Task: estimate the DFT (PBEsol) result for neutral Br on the Au site in K₂AuBr₄ (No. 123) (28-atom simulation cell).
Answer: density of states within about 0.4 eV of the Fermi level 0.314 states/eV per atom

Q: What does DFT (PBEsol) give for a neutral Co vacancy (site 3 of 3) in Mn2Fe9Co5 (P4/mmm) (32-atom cell)?
A: The density of states within about 0.4 eV of the Fermi level is 0.958 states/eV per atom, the spin polarisation near the Fermi level is 5.96 %, the net spin moment of the cell is 64.87 μB and the largest spin moment on one atom is 2.599 μB.

Q: What does DFT-LDA give for substitutional Rh in Au (1/27 substitution) (remark: doubtful)?
A: The density of states within about 0.4 eV of the Fermi level is 0.316 states/eV per atom.

Q: What does HSE06 hybrid DFT give for a neutral Pd vacancy in ScPdCu (No. 63) (36-atom simulation cell)?
A: The density of states within about 0.4 eV of the Fermi level is 0.528 states/eV per atom.

Task: estimate the revTPSS result for Nb₃WSi₂C₆ (No. 156).
Answer: density of states within about 0.4 eV of the Fermi level 0.440 states/eV per atom

Q: What does r2SCAN+rVV10 give for Ir₄Pd₅ (No. 139)?
A: The density of states within about 0.4 eV of the Fermi level is 1.320 states/eV per atom.

Q: What does HSE06 hybrid DFT give for Ti₃Ru₄Al (No. 47)?
A: The density of states within about 0.4 eV of the Fermi level is 0.286 states/eV per atom.

Task: estimate the DFT (PBEsol) result for B on the C site in Si₅C (No. 115) (1/8 substitution).
Answer: density of states within about 0.4 eV of the Fermi level 0.088 states/eV per atom

Q: What does DFT (PBEsol) give for Cr₂WPt (No. 40)?
A: The density of states within about 0.4 eV of the Fermi level is 1.158 states/eV per atom, the spin polarisation near the Fermi level is -3.29 %, the largest spin moment on one atom is 0.740 μB and the energy of mixing from Cr3Pt and W3Pt in the Pm-3n structure is 12.46 meV/atom.

Task: estimate the DFT (PBEsol) result for Zr₂Si (No. 140).
Answer: density of states within about 0.4 eV of the Fermi level 0.599 states/eV per atom

Q: What does SG4 give for Ni on the Ir site in Ca₄Ir (No. 141) (1/6 substitution)?
A: The density of states within about 0.4 eV of the Fermi level is 0.636 states/eV per atom.

Q: What does r2SCAN meta-GGA give for Fe₆CoPtNi₄ (No. 8)?
A: The density of states within about 0.4 eV of the Fermi level is 0.741 states/eV per atom, the spin polarisation near the Fermi level is -64.14 % and the largest spin moment on one atom is 3.031 μB.

Task: estimate the HISS result for Sr3In7Ga4 (P-1).
Answer: density of states within about 0.4 eV of the Fermi level 0.287 states/eV per atom

Q: What does WC give for In on the Sn site (site 1 of 3) in Si₄GeSn₃ (No. 156) (16.7% In doping)?
A: The density of states within about 0.4 eV of the Fermi level is 0.154 states/eV per atom.

Q: What does PBEsol+D3(BJ)-ATM give for Hg substituting for Au in Au2Cu (I4/mmm) (1 in 18)?
A: The density of states within about 0.4 eV of the Fermi level is 0.269 states/eV per atom.

Task: estimate the DFT-LDA result for O on the N site in Zr₆In₂N (No. 225) (1/4 substitution).
Answer: density of states within about 0.4 eV of the Fermi level 0.944 states/eV per atom